Task: estimate the vdW-DF-cx result for Ca2Si3GeO10 (P-1, No. 2).
Answer: calculated E_g 4.4 eV